vacancy-ordered double perovskite Cs2SnCl6, Cr_Sn, 1 in 4 by r2SCAN+rVV10 → total spin magnetic moment of the cell 2 Bohr magnetons, largest on-site spin moment 2.094 Bohr magnetons
InGa4AlSb6 [P3m1, #156], V_Ga× (site 1 of 4), 36-atom cell by GGA-PBE (remark: doubtful: the moment doesn't fit the electron count, so bands are partly filled on this k-mesh) → total spin magnetic moment of the cell 0.749 Bohr magnetons, largest on-site spin moment 0.066 Bohr magnetons
wurtzite InN [P63mc], (10-10) surface, 12.4 Å film by GGA-PBEsol (remark: doubtful: it includes the strain energy of another functional's geometry) → E_surf 1.38 J m⁻²
ordered Sn0.375Si0.625 [Pm, #6] by GFN1-xTB (tight binding) → volume 25.5 Å^3/atom